Computed values

[r2SCAN on r2SCAN+rVV10 geometries] bare monoclinic HfO2(-111), F atom (bonded to S; one of 5 alike) of intact adsorbed SF6, coverage 0.76 per nm²: Bader charge on F in the ground state = -0.67 e, difference between the highest and lowest initial-state F 1s shifts of like atoms = 0.14 eV